Computed values

Formula; Space group; Case; measured; Method; Remark; Result
PdCsF6; R-3; -; -; DFT-r2SCAN; -; "maximum local magnetic moment 0.36 μB; μ_0M_s 0.09 T; magnitude of the spin polarisation P at the Fermi energy 100 %; min(E_non-FM) − EFM 19 meV per magnetic atom"
Ti2PbBaO6; I4mm; -; -; DFT-r2SCAN; -; volume per atom 13.0 Å^3/atom
MoCrLi2S4; P2/m; -; -; DFT-r2SCAN; -; heat of formation -1.16 eV/atom
RhPt5O8; P-4m2; -; -; DFT-PBEsol; the magnetic order is undecided; magnetic moment per atom 0.03 μB/atom
CuLaO2; P4/nmm; -; -; DFT-r2SCAN; -; "density 6.93 g/cm3; decomposition energy (negative if stable) 353 meV/atom; cohesive energy per atom 5.54 eV/atom"
Be2LaN2; I4/mcm; -; -; DFT-r2SCAN; -; bulk modulus B 136 GPa
Ta2Os2K3O13; I4/mmm; -; -; DFT-r2SCAN; -; heat of formation -1.98 eV/atom
RuNbGe; Ima2; -; -; DFT-r2SCAN; -; "density 9.62 g/cm3; decomposition energy (negative if stable) -1 meV/atom; cohesive energy per atom 6.01 eV/atom; total DOS at the Fermi energy 0.60 per eV per atom"
MoMnSr2O6; R-3; -; -; r²SCAN+U; -; heat of formation -2.65 eV/atom
TaCoCsTe4; I-4; double counting: following, kelvin: 600; -; PBEsol+DMFT at 600 K, paramagnetic; -; "paramagnetic DFT+DMFT gap 1.3 eV; largest persistent on-site moment along one axis in the paramagnetic DMFT solution 2.8 μB; largest DMFT instantaneous local moment m_inst along the spin quantisation axis 2.87 μB"
NiCr2O4; I41/amd; -; NiCr2O4 (phase not stated): formation enthalpy = -342 kcal/mol (298 K); r²SCAN+U; -; heat of formation -2.03 eV/atom
NbI3Br; Cmc21; -; -; mBJ; -; calculated mBJ band gap indirectness (E_dir − Eg) 0.00 eV
HfGa; Cmcm; -; -; DFT-r2SCAN; -; heat of formation -0.60 eV/atom
ordered Hf0.5Ti0.5S3; Pm; -; -; HSE06+D3; -; volume per atom 18.5 Å^3/atom
Lu2LiRbO4; Amm2; -; -; r²SCANh; -; magnetic moment per atom 0.00 μB/atom
TlLiRb4O4; I222; -; -; DFT-r2SCAN; -; volume per atom 20.1 Å^3/atom
Zr3Ni5Te6; P1; -; -; r²SCAN+rVV10; -; magnetic moment per atom 0.00 μB/atom
beta-tin-type indium(III) antimonide; I-4m2; -; "InSb (F-43m): density = 5.78 g/cm³ (300 K); InSb (zincblende, F-43m): cohesive energy = 2.8 eV per atom"; r²SCAN+rVV10; -; "density 7.25 g/cm3; decomposition energy (negative if stable) 155 meV/atom; cohesive energy per atom 2.77 eV/atom; total DOS at the Fermi energy 0.38 per eV per atom"
Co2RbF6; F-43m; -; -; r²SCAN+U; -; volume per atom 14.1 Å^3/atom
TiOsP; P-62m; -; -; DFT-PBEsol; -; heat of formation -0.91 eV/atom
Ti2CaO5; C2/m; -; -; DFT-r2SCAN; -; calculated minimum direct energy gap 1.81 eV
Pt3Ba3F16; P-1; -; -; G₀W₀@HSE06; -; "smallest direct quasiparticle gap from G0W0 on top of HSE06 5.56 eV; G0W0 offset of the lowest direct gap above the band gap (HSE06 starting point) 0.04 eV"
sodium tetrachlorozincate; I-42m; -; -; DFT-r2SCAN; -; heat of formation -1.75 eV/atom
Ta2Ba3RaO9; P-3m1; -; -; DFT-r2SCAN; -; magnetic moment per atom 0.00 μB/atom